Simulation summary

compound & space group & case & theory & remark & result \\
\hline
AuAlSe2 & Pmn21 & +2.4% uniaxial strain along [100], other dimensions held & PET-OMat-S+D3(BJ) (machine-learned potential) & - & strain energy Es 4.303 meV atom⁻¹; uniaxial stress σ (positive in tension) 2.451 GPa \\
AlGaIn2O6 & P-6m2, No. 187 & - & PBEsol+D3(BJ) & doubtful: it includes the strain energy of another functional's geometry & E_f -2.11 eV/atom \\